Formula & Symmetry & Method & Mean bond length at the Co site for 4-fold coordination [angstrom] \\
\hline
Nb2CoNi3Si4 & C222 & DFT-PBEsol & 2.215 \\